Simulation summary

Tetrakis(dimethylamido)titanium adsorbed on Cu2O(100) with 5.6 bridging OH/nm² (model of native copper oxide) (in-plane cell area 1.43 nm²) was studied in transition-state theory on rev-vdW-DF2//r2SCAN+rVV10 (remark: not checked against measurements), where its Arrhenius activation energy of molecular desorption (250 °C) equals 0.82 eV, its log10 of the rate constant of molecular desorption in s⁻¹ (150 °C) equals 9.2, its log10 of the rate constant of molecular desorption in s⁻¹ (250 °C) equals 11.0, its log10 of the rate constant of molecular desorption in s⁻¹ (350 °C) equals 12.3 and its log10 of the rate constant of molecular desorption in s⁻¹ (450 °C) equals 13.2.
Within transition-state theory on optB88-vdW//r2SCAN+rVV10, tetrakis(tert-butoxo)hafnium adsorbed on a full inhibitor layer of aniline (bound by aniline + OH* → C6H6N* + H2O; 4.2 per nm²) on amorphous HfO2 with 6.7×10¹⁴ OH/cm² (in-plane cell area 1.19 nm²) (remark: not checked against measurements; crowded by its periodic images; one patch of a glass that a learned potential made; with estimated vibrations) is found to have a Arrhenius activation energy of molecular desorption (250 °C) of 1.30 eV, a log10 of the rate constant of molecular desorption in s⁻¹ (150 °C) of 5.3, a log10 of the rate constant of molecular desorption in s⁻¹ (250 °C) of 8.3 and a log10 of the rate constant of molecular desorption in s⁻¹ (350 °C) of 10.3.
Tetrakis(ethylmethylamido)hafnium adsorbed on a full inhibitor layer of butylphosphonic acid (bound by BuPO3H2 + OH* → PC4H10O3* + H2O; 3.4 per nm²), less one molecule per cell, on amorphous SiO2 with 4.1×10¹⁴ OH/cm² (in-plane cell area 1.45 nm²) was studied in transition-state theory on ωB97M-V//r2SCAN+rVV10 (remark: not checked against measurements; one patch of a glass that a learned potential made; the slab has a lower form; with estimated vibrations), where its Arrhenius activation energy of molecular desorption (250 °C) equals 1.75 eV, its log10 of the rate constant of molecular desorption in s⁻¹ (150 °C) equals 3.9, its log10 of the rate constant of molecular desorption in s⁻¹ (250 °C) equals 8.0 and its log10 of the rate constant of molecular desorption in s⁻¹ (350 °C) equals 10.6.
Hf(NO3)4 adsorbed on a full inhibitor layer of acetylacetone (enol) (bound by Hacac + NH2* → C5H7O2* + NH3; 3.4 per nm²), less one molecule per cell, on amorphous Si3N4 with surface densities of 4.3 NH2 and 4.3 NH per nm² (in-plane cell area 1.16 nm²) was studied in transition-state theory on r2SCAN+rVV10 (remark: not checked against measurements; one patch of a glass that a learned potential made; the slab has a lower form; with estimated vibrations), where its Arrhenius activation energy of molecular desorption (250 °C) equals 1.65 eV, its log10 of the prefactor of molecular desorption in s⁻¹ (250 °C) equals 20.5, its log10 of the rate constant of molecular desorption in s⁻¹ (150 °C) equals 0.9, its log10 of the rate constant of molecular desorption in s⁻¹ (250 °C) equals 4.7 and its log10 of the rate constant of molecular desorption in s⁻¹ (350 °C) equals 7.2.
Within transition-state theory on optB88-vdW//r2SCAN+rVV10, bis(tert-butylimido)bis(dimethylamido)molybdenum adsorbed on a full inhibitor layer of aniline (bound by aniline + OH* → C6H6N* + H2O; 4.5 per nm²), less one molecule per cell, on amorphous Al2O3 with 7.2×10¹⁴ OH/cm² (in-plane cell area 1.11 nm²) (remark: not checked against measurements; crowded by its periodic images; one patch of a glass that a learned potential made; the slab has a lower form; with estimated vibrations) is found to have a Arrhenius activation energy of molecular desorption (250 °C) of 1.03 eV, a log10 of the rate constant of molecular desorption in s⁻¹ (150 °C) of 7.4, a log10 of the rate constant of molecular desorption in s⁻¹ (250 °C) of 9.8 and a log10 of the rate constant of molecular desorption in s⁻¹ (350 °C) of 11.4.
Within transition-state theory on rev-vdW-DF2//r2SCAN+rVV10, bis(ethylcyclopentadienyl)ruthenium adsorbed on a full inhibitor layer of pyridine (bound by pyridine + H* → C5H6N*; 1.4 per nm²) on amorphous TiO2 with 4.1×10¹⁴ OH/cm² (in-plane cell area 1.46 nm²) (remark: not checked against measurements; one patch of a glass that a learned potential made; the reference layer relaxed to a lower form; with estimated vibrations) is found to have a Arrhenius activation energy of molecular desorption (250 °C) of 0.71 eV, a log10 of the rate constant of molecular desorption in s⁻¹ (150 °C) of 9.7, a log10 of the rate constant of molecular desorption in s⁻¹ (250 °C) of 11.4 and a log10 of the rate constant of molecular desorption in s⁻¹ (350 °C) of 12.5.
Tetrakis(dimethylamido)hafnium adsorbed on a full inhibitor layer of pyridine (bound by pyridine → C5H4N* + H*; 3.8 per nm²), less one molecule per cell, on bare C54-TiSi2(001) slab (in-plane cell area 1.57 nm²) was studied in transition-state theory on optB88-vdW//r2SCAN+rVV10 (remark: not checked against measurements; the slab has a lower form; with estimated vibrations), where its Arrhenius activation energy of molecular desorption (250 °C) equals 1.05 eV, its log10 of the rate constant of molecular desorption in s⁻¹ (150 °C) equals 6.5, its log10 of the rate constant of molecular desorption in s⁻¹ (250 °C) equals 8.9 and its log10 of the rate constant of molecular desorption in s⁻¹ (350 °C) equals 10.6.
Tetrakis(dimethylamido)hafnium adsorbed on a full inhibitor layer of aniline (bound by aniline + OH* → C6H6N* + H2O; 4.3 per nm²) on amorphous InGaZnO4 with 6.9×10¹⁴ OH/cm² (in-plane cell area 1.16 nm²) was studied in transition-state theory on optB88-vdW//r2SCAN+rVV10 (remark: not checked against measurements; one patch of a glass that a learned potential made; the slab has a lower form; with estimated vibrations), where its Arrhenius activation energy of molecular desorption (250 °C) equals 0.95 eV, its log10 of the rate constant of molecular desorption in s⁻¹ (150 °C) equals 7.7, its log10 of the rate constant of molecular desorption in s⁻¹ (250 °C) equals 9.9 and its log10 of the rate constant of molecular desorption in s⁻¹ (350 °C) equals 11.4.
MoO2Cl2 adsorbed on a full inhibitor layer of ethanol (bound by EtOH → C2H5O* + ½ H2; 4.7 per nm²), less one molecule per cell, on clean Cu(111) surface (in-plane cell area 1.48 nm²) was studied in transition-state theory on rev-vdW-DF2//r2SCAN+rVV10 (remark: not checked against measurements; a better pose may have been missed; the inhibitors move aside, over an unknown barrier; with estimated vibrations), where its Arrhenius activation energy of molecular desorption (400 °C) equals 1.18 eV, its log10 of the rate constant of molecular desorption in s⁻¹ (250 °C) equals 6.0, its log10 of the rate constant of molecular desorption in s⁻¹ (400 °C) equals 8.6 and its log10 of the rate constant of molecular desorption in s⁻¹ (550 °C) equals 10.2.
Tetrakis(tert-butoxo)hafnium adsorbed on a full inhibitor layer of aniline (bound by aniline → C6H6N* + ½ H2; 1.9 per nm²) on clean Ru(0001) surface (in-plane cell area 1.57 nm²) was studied in transition-state theory on rev-vdW-DF2//r2SCAN+rVV10 (remark: not checked against measurements; with estimated vibrations), where its Arrhenius activation energy of molecular desorption (250 °C) equals 1.01 eV, its log10 of the rate constant of molecular desorption in s⁻¹ (150 °C) equals 10.1 and its log10 of the rate constant of molecular desorption in s⁻¹ (250 °C) equals 12.4.
Bis(ethylcyclopentadienyl)ruthenium adsorbed on a full inhibitor layer of butanethiol (bound by BuSH → C4H9S* + ½ H2; 5.9 per nm²), less one molecule per cell, on clean Mo(110) surface (in-plane cell area 1.54 nm²) was studied in transition-state theory on r2SCAN+rVV10 (remark: not checked against measurements; with estimated vibrations), where its Arrhenius activation energy of molecular desorption (250 °C) equals 0.57 eV, its log10 of the prefactor of molecular desorption in s⁻¹ (250 °C) equals 18.2, its log10 of the rate constant of molecular desorption in s⁻¹ (150 °C) equals 11.4 and its log10 of the rate constant of molecular desorption in s⁻¹ (250 °C) equals 12.7.
Tricarbonyl(trimethylenemethane)ruthenium adsorbed on a full inhibitor layer of (dimethylamino)trimethylsilane (bound by SiMe3(NMe2) → SiC5H14N* + ½ H2; 2.0 per nm²), less one molecule per cell, on clean Co(0001) surface (in-plane cell area 1.47 nm²) was studied in transition-state theory on r2SCAN+rVV10 (remark: not checked against measurements; with estimated vibrations), where its Arrhenius activation energy of molecular desorption (250 °C) equals 3.25 eV, its log10 of the prefactor of molecular desorption in s⁻¹ (250 °C) equals 18.2, its log10 of the rate constant of molecular desorption in s⁻¹ (150 °C) equals -20.6, its log10 of the rate constant of molecular desorption in s⁻¹ (250 °C) equals -13.2 and its log10 of the rate constant of molecular desorption in s⁻¹ (350 °C) equals -8.1.
Within transition-state theory on ωB97M-V//r2SCAN+rVV10, HfCl4 adsorbed on AlN(0001) with a mixed 3:1 NH2:NH3 termination, one group on every top Al atom (in-plane cell area 1.00 nm²) (remark: not checked against measurements; the polar slab has an unscreened field) is found to have a Arrhenius activation energy of molecular desorption (250 °C) of 1.78 eV, a log10 of the rate constant of molecular desorption in s⁻¹ (150 °C) of -2.4, a log10 of the rate constant of molecular desorption in s⁻¹ (250 °C) of 1.7, a log10 of the rate constant of molecular desorption in s⁻¹ (350 °C) of 4.4 and a log10 of the rate constant of molecular desorption in s⁻¹ (450 °C) of 6.4.
Acetic acid adsorbed on TiN(111), with a full layer of O in the places of the next N, and H on one O in three (0.93 nm² cell) was studied in transition-state theory on optB88-vdW//r2SCAN+rVV10 (remark: not checked against measurements), where its Arrhenius activation energy of molecular desorption (250 °C) equals 0.90 eV, its log10 of the rate constant of molecular desorption in s⁻¹ (150 °C) equals 6.4, its log10 of the rate constant of molecular desorption in s⁻¹ (250 °C) equals 8.5, its log10 of the rate constant of molecular desorption in s⁻¹ (350 °C) equals 9.9 and its log10 of the rate constant of molecular desorption in s⁻¹ (450 °C) equals 10.9.
Bis(cyclopentadienyl)dihydridomolybdenum adsorbed on amorphous WO3 with 4.1 OH per nm² (a model of tungsten's native oxide) (1.46 nm² cell) was studied in transition-state theory on r2SCAN+rVV10 (remark: not checked against measurements; one patch of a glass that a learned potential made), where its Arrhenius activation energy of molecular desorption (250 °C) equals 1.21 eV, its log10 of the prefactor of molecular desorption in s⁻¹ (250 °C) equals 17.6, its log10 of the rate constant of molecular desorption in s⁻¹ (150 °C) equals 3.1, its log10 of the rate constant of molecular desorption in s⁻¹ (250 °C) equals 5.9, its log10 of the rate constant of molecular desorption in s⁻¹ (350 °C) equals 7.8 and its log10 of the rate constant of molecular desorption in s⁻¹ (450 °C) equals 9.1.
Within transition-state theory on r2SCAN+rVV10, WCl5 adsorbed on a full inhibitor layer of acetylacetone (enol) (bound by Hacac → C5H7O2* + ½ H2; 2.7 per nm²), less one molecule per cell, on clean W(110) surface (in-plane cell area 1.48 nm²) (remark: not checked against measurements; with estimated vibrations) is found to have a Arrhenius activation energy of molecular desorption (400 °C) of 6.00 eV, a log10 of the prefactor of molecular desorption in s⁻¹ (400 °C) of 17.6, a log10 of the rate constant of molecular desorption in s⁻¹ (250 °C) of -40.3, a log10 of the rate constant of molecular desorption in s⁻¹ (400 °C) of -27.4 and a log10 of the rate constant of molecular desorption in s⁻¹ (550 °C) of -19.2.
Within transition-state theory on HSE06-D3(BJ)//r2SCAN+rVV10, trimethoxy(propyl)silane adsorbed on amorphous Ta2O5 with 4.7 OH per nm² (1.27 nm² cell) (remark: not checked against measurements; one patch of a glass that a learned potential made; the slab has a lower form) is found to have a Arrhenius activation energy of molecular desorption (250 °C) of 1.59 eV, a log10 of the rate constant of molecular desorption in s⁻¹ (150 °C) of 2.7, a log10 of the rate constant of molecular desorption in s⁻¹ (250 °C) of 6.3, a log10 of the rate constant of molecular desorption in s⁻¹ (350 °C) of 8.7 and a log10 of the rate constant of molecular desorption in s⁻¹ (450 °C) of 10.5.
Dicarbonyl(methylcyclopentadienyl)(nitrosyl)molybdenum adsorbed on hydroxylated m-ZrO2(-111) surface (4.5 bridging OH/nm²) (in-plane cell area 1.33 nm²) was studied in transition-state theory on ωB97M-V//r2SCAN+rVV10 (remark: not checked against measurements), where its Arrhenius activation energy of molecular desorption (250 °C) equals 1.07 eV, its log10 of the rate constant of molecular desorption in s⁻¹ (150 °C) equals 6.2, its log10 of the rate constant of molecular desorption in s⁻¹ (250 °C) equals 8.6, its log10 of the rate constant of molecular desorption in s⁻¹ (350 °C) equals 10.3 and its log10 of the rate constant of molecular desorption in s⁻¹ (450 °C) equals 11.4.
Within transition-state theory on optB88-vdW//r2SCAN+rVV10, tetrakis(dimethylamido)hafnium adsorbed on a full inhibitor layer of acetic acid (bound by AcOH + OH* → C2H3O2* + H2O; 3.8 per nm²), less one molecule per cell, on amorphous RuO2 film on Ru(0001) bearing 3.8 OH/nm² (model of the native oxide on Ru) (in-plane cell area 1.57 nm²) (remark: not checked against measurements; a better pose may have been missed; its electronic state is in doubt; one patch of a glass that a learned potential made; the reference layer relaxed to a lower form; with estimated vibrations) is found to have a Arrhenius activation energy of molecular desorption (250 °C) of 1.18 eV, a log10 of the rate constant of molecular desorption in s⁻¹ (150 °C) of 5.0, a log10 of the rate constant of molecular desorption in s⁻¹ (250 °C) of 7.7 and a log10 of the rate constant of molecular desorption in s⁻¹ (350 °C) of 9.5.